| Compound | System | Theory | Remark | Vacuum work function [eV] |
|---|---|---|---|---|
| ordered VS1.5Se0.5 | sheet, in the Mo2S3Se lattice | PBEsol | doubtful | 5.71 |
| FeCrO4 | sheet | RPBE | - | 6.82 |
| WReO6 | sheet | PBE+U | doubtful | 6.73 |
| MoReTe4 | sheet | PBEsol | - | 4.44 |